Calculations on the (110) surface of BaZrO3 (I4/mcm) (ending in ZrO2 over BaO, from the bulk band edges) with HSE06 yield an electron affinity of 1.60 eV.
With r2SCAN+rVV10, we obtain for the (11-3) surface of MgZnSe2 (Cm) (ending in MgZnSe2 over MgZnSe2, from the bulk band edges) an electron affinity of 3.75 eV.
Calculations on a (100) slab of tetragonal Ba3Si4 (P4_2/mnm, tetragonal) (terminated by Si over 3 Si, Ba and 4 Ba, from the bulk band edges) with r2SCAN yield an electron affinity of 3.68 eV.
With HSE06, we obtain for a (110) slab of cubic Zn4B6O12Se (I-43m, cubic) (terminated by half a plane of B over 2 O, from the bulk band edges) an electron affinity of 2.28 eV.